Simulation summary

crystal	space group	theory	average distance between W and its 6 nearest neighbours [Å]	average distance between Hf and its 6 nearest neighbours [Å]
Hf5WMo2N8	Pm, No. 6	LDA	2.179	2.230